compound  symmetry  theory  result
Na2NiVS4  P-1  DFT (r2SCAN)  mean electron mass 16.00 electron masses
manganese rhodium arsenide (MnRhAs)  No. 62  DFT (r2SCAN)  energy of formation -0.51 eV per atom